Calculated properties

Crystal  Case  Functional  Remark  Bond distance of the new H-Si bond in the product state [angstrom]
otherwise clean Si0.5Ge0.5(001)-2×1, strained to the lattice of Si (−2.0%)  reaction SnH2* → SnH* + H* (decomposition of an adsorbed fragment; the group's H moves to a surface Si atom that is two bonds from its site) bridging the two atoms of one dimer (Si and Si), 2.36 nm² cell  r2SCAN+rVV10  one random arrangement of the alloy  1.49